r2SCAN meta-GGA predicts that a Ga atom (bonded to 4 O; 2.40 Å from the defect) at an O vacancy holding two H (charge 0; as two H on metals; the missing O was bonded to 3 Ga; nearest metals Ga at 1.7 Å, Ga at 2.1 Å, Ga at 2.9 Å, Ga at 3.2 Å and Ga at 3.5 Å) in Ga2O3 with an amorphous structure (remark: such values missed their lab check; a learned potential made the glass) has a ⁷¹Ga QCC (C_Q) of -17.7 MHz and a quadrupolar asymmetry parameter ηQ of 0.70.